First-principles data

crystal; system; functional; remark; distance between As and its nearest neighbor O in the +7 charge state [angstrom]; arsenic displacement from the lattice site in the +7 charge state [angstrom]
tetragonal perovskite BTO; As_O defect, Wyckoff 1b site, 2-fold coordinated by Ti, mean neighbour distance 2.05 Å; DFT (r2SCAN); the perfect host is probably unstable at 0 K; 1.76; 1.67